Calculated properties

formula	system	functional	remark	binding energy of S relative to a free S atom (positive if bound), charge state +1 before and after binding [eV]	binding energy of S relative to a free S atom (positive if bound), charge state 0 before and after binding [eV]	binding energy of S relative to a free S atom (positive if bound), charge state -1 before and after binding [eV]	energy gained on binding a free sulfur atom when the Fermi level lies at the valence band maximum of silicon [eV]	S detachment energy to a free atom (electron chemical potential at Si midgap, positive if bound) [eV]	BE relative to gas-phase atomic S (EC − EF = 0 in Si, positive = favorable binding) [eV]
SiO2 on (001) silicon (model 3)	Si dangling bond (backed by three Si, a centre of the Pb family) with added S near the interface, 0.9 Å from interface 1 on the Si side	HSE	one site in one model; the site was built around H, so may be tight; a lower structure may be missing; the passivant also bonds to other atoms; its rebonding leaves an atom further out short of a bond; not checked against measurements	4.24	3.98	3.68	4.23	3.98	3.70